First-principles data

Compound, Space group, System, Method, Remark, Result
HfZrO4, Pc, "W on Hf's site next to Y on Hf's site, polar orthorhombic phase, Hf and Zr in alternate (001) planes, charge 0, spin 1/2, about C1 symmetry, nucleus: Zr with 7 O at 2.02 to 2.27 Å, 3.41 Å from the atom with the most spin", hybrid DFT (HSE06), hardly checked against measurements for such a metal; the isotropic part is numerically unsure by about 3 MHz; the isotropic part lacks core polarization, a_iso(⁹¹Zr) -6.51 MHz
polar orthorhombic Hf₀.₅Zr₀.₅O₂ (space group Pca2₁), -, "(011) film at -3% biaxial strain, one quasi-random Hf16Zr16O64 cell, uniform polarization reversal with the polar and spacer layers swapping roles", DFT (r2SCAN), not checked against measurements, ferroelectric switching barrier 43.4 meV per formula unit; spontaneous polarization P_s (half the switched charge along c) 57.3 μC cm⁻²
non-crystalline In–Ga–Zn oxide with [In]:[Ga]:[Zn] = 2:1:3, -, "O atom (bonded to 3 In and 1 Zn; 3.31 Å from the defect) at an O vacancy (charge 0; the missing O was bonded to 2 In, 1 Ga and 1 Zn; nearest metals In at 2.3 Å, In at 2.4 Å, Zn at 2.5 Å, Ga at 3.0 Å and Zn at 3.2 Å)", DFT (r2SCAN), not checked against measurements; a learned potential made the glass; with the core hole its sign may differ, initial-state O 1s binding energy relative to the average for oxygen in the defect-free film 0.56 eV; initial-state O 1s core-level binding energy shift relative to the same atom in the defect-free structure 0.19 eV
a-InGaO (In:Ga = 2:1), -, "O atom (bonded to 3 In and 1 Ga; to 2 In and 1 Ga without the defect; 3.21 Å from the defect) at an O vacancy (charge 0; the missing O was bonded to 2 In and 1 Ga; nearest metals Ga at 1.7 Å, In at 1.9 Å, In at 2.4 Å, In at 3.0 Å and Ga at 3.1 Å)", HSE06 on r2SCAN geometries, such values missed their lab check; a learned potential made the glass, C_Q (e²qQ/h) of ¹⁷O 3.35 MHz
V_In defect in the vicinity of the interface between Al₂O₃ and the As-terminated (001) surface of In₀.₅Ga₀.₅As, -, "8.4 Å into the In0.5Ga0.5As from interface 2, the lower As-terminated (001) face of In0.5Ga0.5As against Al2O3, at a site bonded to 4 As", TASK, one site in one model; one charge is only metastable; the defect moves or rebonds away from this site; not converged with the cell's size; the same calculation in HSE06 missed its lab check, (+3/+1) charge transition level above the VBM of In₀.₅Ga₀.₅As -0.22 eV; (+2/+1) charge transition level above the VBM of In₀.₅Ga₀.₅As -0.43 eV
"HfO₂(1̄11) (monoclinic, fluorinated, F coverage 18.3 nm⁻²)", -, "C atom (bonded to 2 O and C) of intact adsorbed CF3COOH, coverage 0.76 per nm²", PBEsol ΔSCF on r2SCAN+rVV10 geometries, "not checked against measurements; the surface is metastable, as it has a lower form; a bond of the surface opens; less sure, as electrons probably drifted into a level that the hole pulls down", C 1s XPS chemical shift referenced to the C atom bonded to C and 2 O in the free CF₃COOH molecule 0.19 eV
solid Hf(C9H20N3)2Cl2 (C9H20N3 has SMILES CCN=C([N-]C(C)(C)C)N(C)C), -, "molecular crystal, space group P21/c, 4 formula units per primitive cell, hypothetical packing copied from the Zr analogue, an ordered model of a disordered crystal", r2SCAN-D4//rev-vdW-DF2, the same calculation in rev-vdW-DF2 missed its lab check on differences between like compounds, "sublimation energy excluding zero-point and thermal contributions 143.8 kJ/mol; latent heat of sublimation at 298 K, estimated by subtracting 2RT from the static energy 138.8 kJ/mol; static sublimation energy (D4 dispersion term only) 86.1 kJ/mol"
MgO, -, "complex formed by N at the O position and Ti at the Mg position, charge 0, spin 1/2, about C4v symmetry", r2SCAN on HSE06 geometries, -, total magnesium spin population 0.01 electrons; total nitrogen spin population -0.04 electrons; total oxygen spin population 0.12 electrons; total titanium spin population 0.90 electrons
the reaction SiFI2* → SiI2* + F* on Si-terminated Mo5Si3(110), -, -, RPBE//rev-vdW-DF2, -, barrier height from the adsorbed reactant to the transition state 0.26 eV
zircon-type ZrSiO₄, -, "N at the O position, net spin 1 μB at charge +4 and 2 μB at charge +3", HISS, it has rearranged away from the named sites; the same atoms are lower as another defect; one charge is never the lowest (negative U), ΔQ in the one-dimensional configuration coordinate diagram (+4/+3) 9.68 amu^½ Å; maximum atomic displacement between charge states +4 and +3 1.24 Å
NH₃* dissociating to NH₂* + H* on Ru(0001) at 3.1 Me-amd/nm², -, "1.59 nm² cell, Me-amd: N,N'-dimethylacetamidinate", rev-vdW-DF2, this method missed its lab check on clean surfaces' barriers; the clean surface's cell may differ in width, ΔE_TS relative to the clean surface (gas-phase reference for both) 0.62 eV
C on Si's site near the interface of nitrided SiO2 on the polar faces of 4H-SiC, -, "5.6 Å into the amorphous SiO2 from interface 2, the C face, (000-1), of 4H-SiC against nitrided SiO2, at a site bonded to 4 O, Fermi level at the VBM of 4H-SiC, against graphite and Si", HISS, one site in one model; not checked against measurements, formation energy (q = 0) 7.38 eV
antipolar orthorhombic (Pbca) ZrO2 with La on 6.25% of the cation sites and Ta on 6.25% of the cation sites, -, "clamped to the polar phase's (001) plane at -2% biaxial strain, in its own lowest orientation, one quasi-random Zr28La2Ta2O64 cell", DFT (LDA), not checked against measurements, energy above the polar Pca2_1 film -42.7 meV per formula unit
Al(CH₂CHCH₂)(C₂H₅)₂* on Al-terminated NiAl(100), -, -, rev-vdW-DF2, "this method missed its lab check; some starts fell apart, so it may be short-lived", "binding energy to the surface (negative if bound) -2.78 eV; ΔE_f (vs. Al(s), CH₄(g), H₂(g)) 3.38 eV"
GaP, -, "He in an interstitial position, in the lowest form on its migration path", DFT (r2SCAN), not checked against measurements, relaxation volume of the defect with charge 0 4.3 Å^3
Ga7AlAs8, F-43m, "F on As's site, an ordered alloy, on the 16e site with 1 Al + 3 Ga neighbours at a mean 2.45 Å", hybrid DFT (HSE06), -, "nearest-neighbor F-Al distance (charge state +2) 1.73 Å; Δr(F) from the lattice site, q = +2 0.64 Å; nearest-neighbor F-Al distance (charge state 0) 1.79 Å; Δr(F) from the lattice site, q = 0 1.21 Å"